Computed values

crystal, symmetry, case, theory, remark, result
MoSi2, I4/mmm, "C11b structure, in shear on (001) along [100], other stresses relaxed", DFT-r2SCAN, -, volume change (at 1.4% shear strain) 0.0 %; volume change (at 3.5% shear strain) 0.1 %; volume change (at 7% shear strain) 0.3 %; volume change (at 10.5% shear strain) 0.8 %; volume change (at 14% shear strain) 1.4 %; volume change (at 17.5% shear strain) 2.2 %
rock-salt MgO with 4 Be for Mg in 16 formula units, -, "one quasi-random cell, (111) film at -2% biaxial strain, space group P1, pseudocubic axes a ≤ b ≤ c, single domain at 0 K and fixed strain", DFT (LDA), "the same calculation in r2SCAN+rVV10 missed its lab check; for one orientation of the dopants; r2SCAN+rVV10 misses the rise in permittivity seen in real (Be,Mg)O films", mean static permittivity 9.84; static permittivity normal to the film 10.4; static permittivity along a 10.0; static permittivity along b 9.45; static permittivity along c 10.1
Ta2C, P-3m1, "Ru migration by the vacancy mechanism, on Ta's site, paired with a vacancy of Ta", DFT-r2SCAN, a structure wasn't relaxed in its final electronic state, magnetic moment of Ru (in the lowest state) 0.0 μB; relaxation volume (in the lowest state) -5.7 Å³; shortest Ru-C distance (in the lowest state) 2.12 Å
Al_3 on clean Ti-terminated TiN(111), -, "lowest-energy isomer identified, without surface reaction", DFT-PBEsol, the same calculation in r2SCAN+rVV10 missed its lab check; the program warned about an electronic state; the slab's magnetism may be an artefact, energy to detach one atom as an isolated adatom 0.94 eV
"Ba–Lu pair (neutral atoms, isolated)", -, "lowest electronic state found, positive when Lu carries the partial positive charge", scalar-relativistic r2SCAN, -, dipole moment (0.9 Å apart) -5.44 D; dipole moment (1 Å apart) -4.27 D; dipole moment (1.1 Å apart) -2.93 D; dipole moment (1.2 Å apart) -0.68 D; dipole moment (1.3 Å apart) -1.13 D; dipole moment (1.4 Å apart) -1.13 D
decomposition of adsorbed SiCl₂(CH₃)₂ to adsorbed SiCl₂CH₃ and adsorbed CH₃ on the W(110) surface, -, -, optB88-vdW//rev-vdW-DF2, not checked against measurements, reaction energy (each species adsorbed separately) -1.39 eV
(111) face of bare nickel, -, "ordered monolayer of the thiol C2H6S (R-SH → RS* + ½ H2, R = ethyl)", optB88-vdW on rev-vdW-DF2 geometries, this kind of calculation missed its lab check, "packing density with the lowest energy per molecule (out of 3.85, 4.81 and 5.5) 5.50 molecules/nm²"
V_O–H complex near the a-HfO₂/a-InGaZn₄O₇ interface, -, "a-InGaZn₄O₇ side of interface 1, d = 0.6 Å", HISS, one site in one model; a nearby site is lower; a lower state of another sort isn't counted; includes a wider rearrangement of the stack; a lower structure may be missing; the passivant doesn't stay bonded at the defect; its depth differs with its charge; not checked against measurements, passivation reaction energy (negative if exothermic) exchanging atoms with H2 molecules (Fermi level at mid-gap of amorphous InGaZn4O7) -3.18 eV